| compound | space group | case | method | remark | result | experiment |
|---|---|---|---|---|---|---|
| InPtLaH2 | P6_3/mmc | neutral V_La defect | r2SCAN meta-GGA | - | change in total cell magnetization due to one vacancy 0.00 μB | - |
| B1 zirconium nitride(100) surface | - | - | PET-MAD, on structures that it relaxed and DFT didn't | on (100), next to N and Zr | H2 dissociation barrier starting from the gas-phase molecule, with energies and relaxed structures from a machine-learned interatomic potential 0.83 eV; MLIP transition-state energy for H2 dissociation on MLIP-relaxed structures 0.83 eV; E_ads(dissociated H2, adjacent fragments, MLIP//MLIP) 0.74 eV | - |
| MoSi2-type Al2Fe | - | - | r2SCAN meta-GGA | - | ΔEf -0.26 eV atom⁻¹ | Al2Fe (P-1): formation enthalpy -81.59 kJ/mol (298 K) |
| Al5Co4Si | P3m1 | - | r2SCAN meta-GGA | - | ρ 5.09 g/cm3; E_hull (compound itself excluded from the hull) 96 meV per atom; E_coh per atom 4.54 eV atom⁻¹; DOS(EF) 0.67 per eV per atom | - |
| MnGe2S4 | R-3m | (0001) surface | r2SCAN+rVV10 | - | workfunction 5.39 eV | - |
| DyCu4Hg | F-43m | - | r2SCAN meta-GGA | - | modulus of rigidity (G) 53 GPa; Young's modulus of elasticity 140 GPa | - |
| Al3Ta5C | P6_3/mcm | B_i defect | r2SCAN meta-GGA | - | binding energy for single-B insertion -1.58 eV; change in cell volume induced by one extra boron atom 7.5 Å³; change in total magnetic moment of the cell on adding one B atom 0.00 μB | - |
| MgAg2SiTe4 | I-42m | - | r2SCAN meta-GGA | - | K0 44 GPa | - |
| diiron silicide | P-3m1 | double counting: fixed, kelvin: 600 | r2SCAN+DMFT at 600 K with a fixed double counting | - | magnetic-ion PDOS normalized to the total DOS at the poorer DMFT gap edge (0 when the gap is absent or determined by a wide band) 0.00 % | - |
| Zn3BeS4 | I-42m | (110) surface | band alignment in G0W0 (on r2SCAN's bands) | - | G₀W₀ ionisation potential (IP) 7.50 eV | - |
| Pd3Cs2S4 | Fmmm | neutral V_Pd defect, palladium-rich environment | r2SCAN+rVV10 | - | formation enthalpy 2.65 eV | - |
| ordered Ga0.75Al0.25N | Pm | - | r2SCAN+rVV10 | - | K0 204 GPa | - |
| AgSrO2 | C2/m | - | r2SCAN meta-GGA | - | ΔEf -1.66 eV atom⁻¹ | - |
| TaTi4N4 | I4/m | - | r2SCAN meta-GGA | - | net spin moment 0.00 μ_B/atom | - |
| Fe4LuB | P6/mmm | - | r2SCAN meta-GGA | - | cell volume per atom 12.7 Å³/atom | - |
| AgTlTe2(103) surface | P4/nmm | - | r2SCAN+rVV10 | - | surface energy per unit area 0.39 J/m^2 | - |
| niobium oxytribromide | P-42_1m | - | r2SCAN+rVV10 | - | ρ 4.45 g/cm3; E_hull (compound itself excluded from the hull) -14 meV per atom; E_coh per atom 4.38 eV atom⁻¹ | - |
| 4H-cadmium bromide(11-28) surface | - | - | r2SCAN+rVV10 | - | surface energy per unit area 0.27 J/m^2 | - |
| CoSc3C4(112) surface | Immm | - | r2SCAN+rVV10 | - | surface energy per unit area 1.92 J/m^2 | - |
| Rb2TiTeO6 | R3 | - | r2SCAN meta-GGA | - | theoretical energy gap 2.73 eV | - |
| AlB2 | P6/mmm | - | r2SCAN meta-GGA | - | cell volume per atom 8.5 Å³/atom | - |
| TcGa20Sc11O48 | F222 | - | r2SCAN meta-GGA | - | cell volume per atom 10.7 Å³/atom | - |
| Ba2AuZn3 | Fmmm | - | r2SCAN meta-GGA | - | theoretical energy gap 0.00 eV | - |
| Ta3S2 | I4/mmm | - | r2SCAN+rVV10 | - | K0 82 GPa | - |